crystal  symmetry  case  functional  remark  result
tetragonal HfO₄Si  I4₁/amd, #141  P–B defect pair (P_Si–B_Si), charge -1, spin 1/2, about C1 symmetry, nucleus: O with 1 P at 1.68 Å and 2 Hf at 2.11 to 2.14 Å, 1.68 Å from the atom with the most spin  hybrid DFT (HSE06)  this charge is never the stable one  smallest-magnitude principal value of the ¹⁷O hyperfine tensor -121 MHz; principal component of A(¹⁷O) with the second-largest magnitude -123 MHz; ¹⁷O HFC principal value Aii (greatest in magnitude) -203 MHz; A_iso^core(¹⁷O) 19.8 MHz
amorphous GaZnO_x (Ga/Zn = 5/1)  -  Zn atom (bonded to 3 O; 3.00 Å from the defect) at interstitial H (charge +1; as a hydroxyl; nearest metals Ga at 2.4 Å, Ga at 2.4 Å, Ga at 2.4 Å, Ga at 2.5 Å and Ga at 2.9 Å)  HSE06 on r²SCAN geometries  such values missed their lab check; a learned potential made the glass  C_Q(⁶⁷Zn) 45.2 MHz
amorphous In-Ga-Zn oxide (In:Ga:Zn = 2:1:2)  -  O atom (bonded to 2 In and 1 Zn; 3.43 Å from the defect) at an O vacancy with one H 3.5 Å away (charge -1; as H on metal; the missing O was bonded to 2 In and 1 Zn; the metals nearest to the vacant site are In at 1.6 Å, Zn at 1.7 Å, Zn at 1.8 Å, In at 3.6 Å and Zn at 4.0 Å)  DFT (r2SCAN)  not checked against measurements; a learned potential made the glass; metals trap two of the electrons, and in HSE06 such forms are almost never as stable as charge +1; without the cell's charged background, about 0.2 eV higher per unit of positive charge; with the core hole its sign may differ  O 1s BE shift (initial state only) vs. mean O BE of the defect-free film -0.72 eV; initial-state contribution to the O 1s binding energy shift, referenced to the same atom with no defect present -0.25 eV
m-ZrO₂(1̄11) surface, modified from bare by replacing O with 2 Br (5.3 nm⁻²)  -  recoil ejection of ZrBr2 from the surface, kick along the outward normal to the group ZrBr2 as a whole, which has 2 Zr-O and 2 Zr-Br bonds to the surface and whose Zr lies 1.93 Å below the highest atom, 1.33 nm² cell at 0 K, one trajectory after a recoil of 12.04 eV  r²SCAN molecular dynamics  may be off, as the trajectory didn't conserve energy well  angle of its flight from the normal (as the fragment of 1 Zr, 3 Br and 1 O comes clear) 20 degrees; kinetic energy of its lateral motion (as the fragment of 1 Zr, 3 Br and 1 O comes clear) 0.34 eV; kinetic energy of its rotation and vibration (as the fragment of 1 Zr, 3 Br and 1 O comes clear) 0.95 eV; kinetic energy of the slab (as the fragment of 1 Zr, 3 Br and 1 O comes clear) 2.22 eV; largest displacement in the slab (as the fragment of 1 Zr, 3 Br and 1 O comes clear) 2.10 Å
diamond (110) face with all other surface sites capped by H atoms  -  reaction NH3(g) → NH2* + H* (dissociative adsorption) at two bonded surface atoms (bare C and bare C), 1.07 nm² cell  transition-state theory on RPBE//r²SCAN+rVV10  r2SCAN+rVV10 missed its lab check on barriers  log10 of the number of barrier crossings per second per free site from the gas at 1 Torr, 700 °C -6.7; log10 of the number of barrier crossings per second per free site from the gas at 1 Torr, 900 °C -5.2; log10 of the number of barrier crossings per second per free site from the gas at 1 Torr, 1100 °C -4.1
NH₂/OH/NH-terminated a-Si₂N₂O (1.7, 3.4 and 3.4 groups/nm², respectively)  -  etch step (*NH)2(*O)Si(OH) + HCl(g) → (*NH)2SiCl(OH) + *OH (HCl breaking the Si-O back bond), at the Si that starts bonded to O at 1.62, O at 1.66, N at 1.70 and N at 1.73 Å, whose 1.66 Å bond breaks, 1.18 nm² cell  HSE06-D3(BJ)//r²SCAN+rVV10  one patch of a glass that a learned potential made; one site of one small amorphous model; the saddle covers only a later part of the step; the surface is metastable, as it has a lower form  calculated gap between the highest occupied and lowest unoccupied levels of the thin slab at the TS, including surface states 5.16 eV
wurtzite-type ZnS with calcium substituted on 25% of the cation sites  -  stress-free, one quasi-random Zn36Ca12S48 cell  hybrid DFT (HSE06)  not checked against measurements  a 4.015 Å; unit-cell dimension along the c axis 6.357 Å
rutile TiO2  P42/mnm  Al on Ti's site next to F on O's site, charge -1, spin 1/2, about C1 symmetry  hybrid DFT (HSE06)  -  N↑ − N↓ summed over all Al atoms 0.00 electrons; N↑ − N↓ summed over all F atoms 0.00 electrons; N↑ − N↓ summed over all O atoms 0.05 electrons; N↑ − N↓ summed over all Ti atoms 0.95 electrons
polar orthorhombic (Pca21) ZrO₂ with Se on 3.12% of the anion sites  -  stress-free, Zr32O62Se2 cell  r²SCAN+rVV10  not checked against measurements  bulk modulus (Voigt–Reuss–Hill average) 197 GPa; shear modulus (Voigt–Reuss–Hill average) 90 GPa
4H-CSi  -  substitutional Be on the Si site, 4H polytype, charge -1, spin 1/2, on the hexagonal site of Si, about Cs symmetry, nucleus: Be with 3 C at 1.82 to 1.83 Å, part of the defect, 2.29 Å from the atom with the most spin  hybrid DFT (HSE06)  -  p-orbital spin population in the atom's PAW sphere 0.019 electrons
atomic H adsorbed on Al/Cu-terminated η2-CuAl(001) (axes b < c < a)  -  -  rev-vdW-DF2  -  net adsorbate charge (Bader partitioning of the electron density) -0.71 e; adsorbate-induced work function change, one adsorbate per 1.23 nm² 0.24 eV; top harmonic vibrational frequency of the adsorbed species 1761 cm-1
gaseous RuF2(NH2)  -  name: amidodifluororuthenium  G0W0@ωB97X-D3(BJ)//ωB97X-D3(BJ)  not checked against measurements; a ground state's spin is unsure  IE of occupied level 1, numbered from the top with degenerate levels merged 9.1 eV; IE of occupied level 2, numbered from the top with degenerate levels merged 9.5 eV; IE of occupied level 3, numbered from the top with degenerate levels merged 9.8 eV; IE of occupied level 4, numbered from the top with degenerate levels merged 9.9 eV; IE of occupied level 5, numbered from the top with degenerate levels merged 10.2 eV; IE of occupied level 6, numbered from the top with degenerate levels merged 11.7 eV
Zn at the Σ27 (115)[1-10] symmetric tilt grain boundary in fcc Cu  -  one solute atom per 1.00 nm²  DFT-PBEsol  the same calculation in r2SCAN missed its lab check  segregation energy at the most stable site, relative to a substitutional site in bulk Cu (negative = favorable segregation) -0.11 eV
the aqueous cleavage of the Sc-O bond of Sc(OH)F(H2O)-OSc(OH)2(H2O) (a cluster model of Sc2O3) by HF2⁻  -  3 further explicit waters, etchant at 1 mol/L, a path on which the metal first binds the new group  ωB97M-V/C-PCM//B3LYP-D4  this method missed its lab check; includes the metal's uptake of water; the metal may hold too few waters; forms with a further bridge, which can be much lower, were left out  ΔG‡ of TS4 (Sc–O bond scission) measured from the separated reactants at 25 °C -127.7 kJ/mol; ΔGPC relative to isolated reactants (T = 25 °C) -167.5 kJ/mol
Al(N(CH3)2)I2 adsorbed on Al/Cu-terminated θ-CuAl2(101)  -  -  RPBE//rev-vdW-DF2  the same calculation in rev-vdW-DF2 missed its lab check  ΔE_ads (negative for stable adsorption) -0.95 eV; E_f [Al(s)/CH₄(g)/NH₃(g)/HI(g)/H₂(g) references] -0.75 eV
Si₃H₈* → SiH₃SiH₂* + SiH₃* step on Si-terminated TaSi₂(101̄2) already holding 3.9 N(CH₃)₂* per nm²  -  1.53 nm² cell  r²SCAN+rVV10//rev-vdW-DF2  the same calculation in rev-vdW-DF2 missed its lab check on clean surfaces' barriers; the surface itself rearranges; the layer rearranges into a higher form than its reference, and a lower one may exist; only an estimate, as no saddle converged; it binds differently on the clean surface; the clean surface's value is doubtful  ΔETS relative to the clean surface (gas-phase reference for both) 1.83 eV
amorphous In-Ga-Zn oxide (In:Ga:Zn = 3:1:1)  -  Zn atom (bonded to 4 O; 3.33 Å from the defect) at an O vacancy holding one H (charge -1; as H on metal; the missing O was bonded to 4 In; nearest metals In at 2.1 Å, In at 2.1 Å, In at 2.5 Å, In at 2.6 Å and In at 2.8 Å)  DFT (r2SCAN)  such values missed their lab check; a learned potential made the glass; it may ionize in a larger cell; metals trap two of the electrons, and in HSE06 such forms are almost never as stable as charge +1  C_Q(⁶⁷Zn) 15.4 MHz; η (EFG) 0.56
clean Ru(0001)  -  band of the antisymmetric C-H stretch of CH3 bonded to O (2 modes per cell) at the reacting site before the step OMe* → H2C=O* + H* (earlier: OMe is adsorbed alone), 1.0 nm² cell  r²SCAN+rVV10  not checked against measurements  IR intensity per cell with the field normal to the surface 0.0 km/mol
bare Ta(110)  -  C atom (in C6H18N3Si; bonded to 3 H and N; 5.1 Å above the adsorbate-free surface's top heavy atom; one of 5 alike) of reacted SiH(NMe2)3 (split into C6H18N3Si (on Ta) and H (on Ta)), coverage 0.81 per nm²  r²SCAN on r²SCAN+rVV10 geometries  other products may be lower; the hole is probably overscreened in this small cell; a charge-transfer final state, so the main line may lie higher  Bader charge on C in the core-hole state, including the charge of the hole -0.77 e; ΔN_Bader of the adsorbate (core-hole state minus ground state, overestimates charge transfer) 0.58
α-cristobalite SiO₂(101) surface with 4.9 single silanol groups per nm²  -  O atom (in a molecule with no bond to the surface; bonded to C and Si; accepting an H bond from O; one of 2 alike) of intact adsorbed SiMe2(OMe)2, coverage 0.61 per nm²  PBEsol ΔSCF on r²SCAN+rVV10 geometries  its lab check passed, but had no case like this  BE(O 1s) relative to E_vac of the surface prior to adsorption (single-line experimental calibration) 538.24 eV; ΔEB(O 1s) relative to the substrate line 0.30 eV
ZrSSe (S-Zr-Se from the bottom) on PtSe₂ bilayer as its top layer slides from the AbC AbC into the AbC BcA stacking  -  sites lettered from the bottom, anions in capitals, strained to a common lattice  optB86b-vdW  not checked against measurements  lattice constant 3.709 Å; change in electrostatic potential difference across the slab (vacuum above minus vacuum below) -105.6 mV; switchable out-of-plane polarization P_2D (half the absolute change in dipole per area) 0.468 pC/m
low-density a-InGaZnO₄ model with ρ = 4.75 g·cm⁻³  -  O atom (bonded to 1 In, 2 Ga and 1 Zn; 2.88 Å from the defect) at an O vacancy with one H 4.1 Å away (charge +1; as H on metal; the missing O was bonded to 2 Ga and 1 Zn; the metals nearest to the vacant site are Zn at 2.0 Å, Ga at 2.5 Å, Ga at 3.3 Å, In at 3.6 Å and In at 3.7 Å)  DFT (r2SCAN)  not checked against measurements; a learned potential made the glass; includes a lasting rearrangement of the glass; without the cell's charged background, about 0.2 eV higher per unit of positive charge; with the core hole its sign may differ  O 1s BE shift (initial state only) vs. mean O BE of the defect-free film 0.32 eV; initial-state contribution to the O 1s binding energy shift, referenced to the same atom with no defect present -0.33 eV
Ge(110) with one F on each top Ge atom  -  etch step F(g) → F (on the site's own Ge), with the surface's Ge-Ge (the named bond) parted (the first reaction of F• near the Ge-Ge chain bond of (*Ge)(*GeF)GeF2; once the site has reacted with 1 F2), 1.36 nm² cell  r²SCAN+rVV10  this method missed its lab check on barriers; another bond may react more easily; no saddle was found; semilocal DFT tends to lower or remove radicals' barriers  activation energy from the initial state 0.00 eV
TS(SiBr₄ + Si₂Cl₆ → SiBr₃SiCl₃ + SiBrCl₃, gas-phase silylation)  -  singlet path  ωB97X-D3(BJ)  -  interatomic distance R(Si-Br) of the incipient bond 2.33 Å; MBO(Si···Br) for the bond being formed 0.82